Formula	Space group	Case	Theory	Remark	Result
the reactant complex of the gas-phase protolysis MoO2(acac)2 + HCl → MoO2(acac)Cl + Hacac	-	singlet; Hacac: acetylacetone (enol), acac: acetylacetonate	PBE0-D3(BJ)//ωB97X-D3(BJ)	not checked against measurements	H − H(separated reactants) at 298 K -34.3 kJ mol⁻¹
β-Si₃N₄(0001) (NH₂: 6.0 nm⁻², NH: 6.0 nm⁻²)	-	band of the Mo-N stretch of N bonded to two C and Mo (mixed with the skeletal bend at C bonded to three C and N; the lower in wavenumber of 2 such; one mode per cell) at the reacting site after the step N-H* + Mo(NtBu)2(NMe2)2 → N-Mo(NtBu)2(NMe2)* + HNMe2, 1.5 nm² per periodic cell	rev-vdW-DF2	not checked against measurements; the product may have lower forms; less sure, as it couples to atoms that were held	absolute IR intensity A per cell (E-field perpendicular to the surface) 2.2 km/mol
gaseous Hf(OMe)4(py)	-	name: tetramethoxo(pyridine)hafnium	ωB97M-V//ωB97X-D3(BJ)	-	ΔE for cation relaxation from the neutral equilibrium structure -1.16 eV
V_O near the Al₂O₃/InP(001) interface (In-terminated InP)	-	0.7 Å into the amorphous Al2O3 from interface 2, the lower cation-terminated (001) face of InP against Al2O3, at a site bonded to 2 Al + 1 In	HSE	one site in one model; a metastable level; this method missed its lab check	ε(+1/0) − E_VBM, InP 0.03 eV; EC − Et (+1/0, InP) 1.30 eV; (+1/0) charge transition level above the VBM of amorphous Al₂O₃ 1.37 eV; EC − Et (+1/0, a-Al₂O₃) 4.07 eV
tetragonal SrTiO3	I4/mcm	Mo on Ti's site, charge -1, spin 3/2, about C4h symmetry, nucleus: Mo with 6 O at 2.02 Å, part of the defect and with the most spin	r2SCAN on HSE06 geometries	transition-metal guests' couplings missed their lab check; some of the distortion may be the host's own; the orbital term is left out, and may be large	⁹⁵Mo Fermi contact coupling 66.8 MHz; anisotropic ⁹⁵Mo hyperfine constant b (A∥ = a + 2b) 0.07 MHz
ZnInGaO₄ (IGZO)	No. 160	Sr atom occupying an In lattice site, ordered model, q = -1, n_def = 1×10²⁰ cm⁻³, T = 300 K, BTE-RTA without phonon-carrier scattering	r2SCAN + T-matrix and Boltzmann transport	this method missed its lab check on dopants that give free carriers; the defect's scattering is probably a little low; the real, disordered material conducts heat much less well	phonon frequency at 50% cumulative lattice thermal conductivity 1.7 THz; phonon mean free path at 50% cumulative thermal conductivity 160 nm
the aqueous cleavage of the Zn-O bond of Zn(OH)(H2O)2-OIn(OH)2(H2O) (a cluster model of an oxide of In, Ga, Zn or Sn, such as IGZO or ITO) by oxalic acid	-	3 further explicit waters, etchant at 1 mol/L, a path on which the metal first binds the new group	PBE0-D3(BJ)/SMD//B3LYP-D4	this method missed its lab check; includes the metal's uptake of water; the metal may hold too few waters; forms with a further bridge, which can be much lower, were left out	ΔG of the reactant complex vs. separated reactants (25 °C) -73.0 kJ mol⁻¹; ΔG_TS1 relative to the sum of the isolated reactants (Zn–O bond making, T = 25 °C) -64.0 kJ mol⁻¹; free-energy difference at 25 °C (first intermediate, with the bond intact and a non-water entering group attached to the metal, minus separated reactants) -83.2 kJ mol⁻¹; ΔG(separated reactants → Zn-O cleavage TS3) at 25 °C -67.9 kJ mol⁻¹
(Sr, Ti) co-doped layered hexagonal AlN with 12.5% Sr and 12.5% Ti on the cation sites, layers held flat	-	unstressed, disorder represented by a single Al₃₆Sr₆Ti₆N₄₈ quasirandom cell	r2SCAN+rVV10	-	effective coordination of N atoms 4.1; d_mean(N), bond length 1.975 Å
Ti(CH₃)Cl₃ on Cl-covered, Si-terminated TiSi₂(111) (C54 phase, Cl coverage 10.3 nm⁻²)	-	slab cell with a surface area of 1.36 nm²	optB88-vdW//rev-vdW-DF2	the same calculation in rev-vdW-DF2 missed its lab check on clean surfaces; the surface itself rearranges; the layer rearranges into a lower form than its reference; it may split as it lands; an adsorbed state may be short-lived; the layer has a lower arrangement that the search missed; may include a further rebuilding of the surface; it binds differently on the clean surface	weakening of adsorption relative to the clean surface (positive if weaker) 0.57 eV
amorphous 5:1:3 indium-gallium-zinc oxide	-	metal with a share of the trapped electrons at interstitial H (charge -1; with two electrons trapped on metals)	HSE06 on r2SCAN geometries	such values missed their lab check; a learned potential made the glass; most sites may ionize in a larger cell; most sites include a lasting rearrangement of the glass; most sites are probably less stable than at charge +1	absolute ⁶⁷Zn C_Q (mean of 7 sites where that metal is Zn) 18.7 MHz; smallest magnitude of C_Q = e²qQ/h for ⁶⁷Zn among 7 sites where the species is Zn 11.2 MHz; max abs(C_Q) of ⁶⁷Zn over 7 sites where the atom is Zn 23.5 MHz; site-to-site variation in the absolute ⁶⁷Zn quadrupole coupling constant C_Q (1σ, 7 zinc sites) 5.3 MHz
gaseous SeS2	-	name: selenium disulfide	G0W0@ωB97X-D3(BJ)//ωB97X-D3(BJ)	not checked against measurements; spin-contaminated	vertical ionization energy from occupied level 7 (counted from the HOMO, degenerate levels as one) 22.1 eV; vertical ionization energy from occupied level 8 (counted from the HOMO, degenerate levels as one) 25.8 eV
gaseous GaH2(NMe2)	-	name: (dimethylamido)dihydridogallium	binary-encounter-Bethe (BEB) theory on G0W0 levels//ωB97X-D3(BJ)	not checked against measurements	total cross section for ionization by electron impact at 10 eV 0.229 Å²; total cross section for ionization by electron impact at 12 eV 0.693 Å²; total cross section for ionization by electron impact at 15 eV 1.93 Å²; total cross section for ionization by electron impact at 20 eV 4.71 Å²; total cross section for ionization by electron impact at 30 eV 8.63 Å²; total cross section for ionization by electron impact at 50 eV 11.8 Å²
a Ga dangling bond (backed by three N) near the interface of SiO2 on GaN(1-100)	-	0.7 Å into the GaN from interface 2, total charge +1, reaction: Ga-H + H on an anion → bare Ga + H2	r2SCAN + transition-state theory with a kT/h prefactor	one path at one site in one model; not checked against measurements	log10(k_rev/s⁻¹) with zero-point energy correction at 125 °C 9.8; log10(k_rev/s⁻¹) with zero-point energy correction at 400 °C 11.3
Os (osmium)	No. 194	N interstitial defect, at 1 bar N₂, assuming no compound formation	r²SCAN	this method missed its lab check on heats of solution	log₁₀ ceq (dissolved N atoms per host atom, T = 100 °C) -49.2; log₁₀ ceq (dissolved N atoms per host atom, T = 400 °C) -29.3; log₁₀ ceq (dissolved N atoms per host atom, T = 800 °C) -20.1
amorphous Ga-Zn oxide (Ga:Zn = 1:5)	-	O atom (bonded to 2 Ga and 1 Zn; 2.72 Å from the defect) at an O vacancy holding two H (charge 0; as two H on metals; the missing O was bonded to 2 Ga and 1 Zn; nearest metals Ga at 1.8 Å, Zn at 2.0 Å, Ga at 2.8 Å, Zn at 3.2 Å and Zn at 3.3 Å)	r²SCAN	such values missed their lab check; a learned potential made the glass; includes a lasting rearrangement of the glass; the sign means little, as η is near 1	¹⁷O quadrupolar coupling constant C_Q -4.87 MHz; electric field gradient asymmetry parameter 0.95
NiSi (nickel monosilicide)	No. 62	Pt-C complex (substitutional Pt and off-center substitutional C on two Ni sites), MnP-type, supercell with 96 lattice sites	RPBE on rescaled r2SCAN geometries	not checked against measurements; may include binding to the vacancy beside C; the interaction reaches far, so further shells and periodic images may matter	binding energy of the lowest-energy configuration found (positive = attractive) 0.260 eV
substitutional Sc at the Ta site 1.3 Å below the Al-terminated Al₃Ta(110) surface	-	-	BEEF-vdW on rescaled rev-vdW-DF2 geometries	the same calculation in rev-vdW-DF2 missed its lab check on pure metals	formation energy of substitutional Sc on the Ta site (referenced to the elemental solids) -0.27 eV; E_segr from a like site at 4.0 Å depth to this site (negative if exothermic) -0.21 eV
TaC (tantalum(IV) carbide)	No. 225	Sc diffusion by exchange with a vacancy, on the Ta sublattice, in a pair with one Ta vacancy	optB86b-vdW on r2SCAN geometries	the same calculation in r2SCAN missed its lab check; a saddle isn't fully relaxed	Q at fixed vacancy concentration 5.79 eV
polar orthorhombic HfO₂ (space group Pca2_1) with 6.25% of the cations replaced by Y and 6.25% by Ta	-	(001)-oriented film at +2% epitaxial strain, biaxial, one Hf₂₈Y₂Ta₂O₆₄ special quasirandom structure, uniform switching through the t-phase	r2SCAN+rVV10	not checked against measurements; the tetragonal structure is no minimum here, so the path may pass by others	energy of the switched state relative to the initial state, with the dopant sites unchanged -3.6 meV per formula unit; half of the polarisation reversal 2P_s along the c-axis 45.4 μC/cm²
MgO (magnesium monoxide)	-	Al atom occupying a Mg lattice site paired with a Li atom occupying a Mg lattice site, most favourable atomic arrangement for each defect charge	HSE	the supercell may bias an open shell's anisotropy; a charge isn't stable at this strain; not checked against measurements	defect level (+1/0) above Ev with -2% biaxial strain in the (001) plane, in the energetically preferred orientation -0.021 eV
Si3Ge (P-4m2) with C on 1.04% of the Si sites (3.8×10²⁰ cm⁻³)	-	ordered alloy, periodic array of neutral dopants, site beside 4 Si, at the undoped r2SCAN lattice, site symmetry -42m, no spin-orbit coupling	TASK on r2SCAN geometries	not checked against measurements	calculated undoped band-gap energy Eg0 0.756 eV
O/Ru(0001) at θ = 1/4 ML, hcp hollow sites, (2×2)	-	band of the antisymmetric Ru-O stretch of O bonded to four Ru (the lower in wavenumber of 2 such; one mode per cell) at the reacting site after the step RuCp2 → Ru(C5H5)* + C5H5*, 1.0 nm² per periodic cell	r2SCAN+rVV10	such values missed their lab check in r2SCAN+rVV10; the product may have lower forms	harmonic frequency 403 cm-1; ν̃_harm with H replaced by ²H 402 cm-1
the gas-phase protolysis MnCp2 + CH3CH2OH → Mn(CH3CH2O)Cp + CpH	-	-	r2SCAN-D4//ωB97X-D3(BJ)	the same calculation in ωB97M-V missed its lab check on activation energies; the saddle lies below the separated products; a ground state's spin is unsure	activation enthalpy at 298 K (from separated reactants, sextet path) 3.2 kJ/mol
SiH₂I₂* → SiHI₂* + H* on Mo₃Si(110), Si-terminated, 3.7 PF₃ nm⁻² precoverage	-	slab cell with a surface area of 1.35 nm²	RPBE//rev-vdW-DF2	not checked against measurements; the layer rearranges into a higher form than its reference, and a lower one may exist; an adsorbed state may be short-lived	reaction energy with each species adsorbed separately -0.44 eV
InAlP2 (P-4m2) with Zn on 12.5% of the Al sites (1.4×10²¹ cm⁻³)	-	ordered alloy, periodic array of neutral dopants, at the undoped r2SCAN lattice, no spin-orbit coupling	HSE06 on r2SCAN geometries	not checked against measurements	doped-to-undoped band velocity ratio at the Fermi surface, corrected for supercell band folding 1.04; unfolded spectral weight at the Fermi wave vector kF 78 %; Zn-projected weight of the band at EF 3.7 %; projection of the pristine host band onto the atom the dopant replaces, at the Fermi surface 0.7 %
HfSiO₄ in the amorphous state	-	reaction Si-O + HBr → Si-Br + H-O of one molecule with one Si-O bond, single reaction site chosen for low ETS and low E_product, 1.6 Å bond, first shell of attacked Si: 4 O, of leaving O: 2 Si, θ(Si–O–Si) = 130°	PBE0-D3(BJ) on r2SCAN+rVV10 geometries	barely checked against measurements; a learned potential made the glass; other bonds change too; probably about 0.2 eV too low, to judge by coupled cluster on molecules; the search is unsure in glasses with a metal; the highest of 2 saddles; the attacked bond doesn't fully break; a higher saddle may lie on the way	TS energy (relative to the isolated molecule and bare glass) 0.42 eV
polar orthorhombic (Pca21) HfO2 with La on 6.25% of the cation sites and compensating vacancies on 1.56% of the O sites	-	clamped to the polar phase's (001) plane at +1% biaxial strain, in its own lowest orientation, one quasi-random Hf30La2O63 cell	r²SCAN	not checked against measurements	smallest pseudocubic lattice constant 5.040 Å; middle pseudocubic lattice parameter 5.107 Å; long-axis lattice parameter of the pseudocubic cell 5.334 Å
amorphous Ga-Zn oxide (Ga:Zn = 2:1)	-	Ga atom (bonded to 4 O; 2.42 Å from the defect) at an O vacancy (charge +2; the missing O was bonded to 2 Ga and 1 Zn; nearest metals Ga at 2.3 Å, Zn at 2.3 Å, Ga at 2.4 Å, Ga at 3.1 Å and Ga at 3.4 Å)	r²SCAN	not checked against measurements; a learned potential made the glass; without the cell's charged background, about 0.2 eV higher per unit of positive charge; with the core hole its sign may differ	Ga 1s binding energy shift in the initial-state approximation, relative to the Ga mean in the pristine film 0.48 eV; change in the atom's initial-state Ga 1s binding energy on introducing the defect 0.52 eV
the reaction CH3CHCHNCH3* → CH3CCHNCH3* + H* on Al/Cu-terminated θ-CuAl2(101)	-	-	r2SCAN+rVV10//rev-vdW-DF2	not checked against measurements; the surface itself rearranges	reaction energy with each species adsorbed separately -0.01 eV
reaction MoO2(acac)2(g) + 4 HCOOH(g) → Mo(s) + 11 HCHO(g) + 3 CO(g)	-	acac: acetylacetonate	optB88-vdW//rev-vdW-DF2	this method missed its lab check, putting depositions too far uphill	ΔE_elec of reaction 15.53 eV; ΔrG at 200 °C, pi = 1 bar for every gas 7.52 eV; ΔrG at 300 °C, pi = 1 bar for every gas 6.09 eV; ΔrG at 400 °C, pi = 1 bar for every gas 4.67 eV
rutile (titanium(IV) oxide)	-	Re atom occupying a Ti lattice site, net spin moment: 0 μB for charge +3, 1 μB for charge +2	r²SCAN	depends on the cell's size; such energies were too low in their lab check	vertical defect-to-conduction-band transition energy, initial charge +2 1.71 eV
reaction TaH2(NH3)Cp2* → TaH2Cp2* + NH3* on N-terminated ε-TaN(10-11)	-	-	harmonic transition-state theory on r2SCAN+rVV10//rev-vdW-DF2	the same calculation in rev-vdW-DF2 missed its lab check on barriers; an adsorbate's ring lies on the surface, and has nearly left its metal	log10(kf/s⁻¹) at 200 °C 7.6; log10(kf/s⁻¹) at 300 °C 8.9; log10(kf/s⁻¹) at 400 °C 9.9; log10(k_rev/s⁻¹) at 300 °C, per site at unit coverages -5.5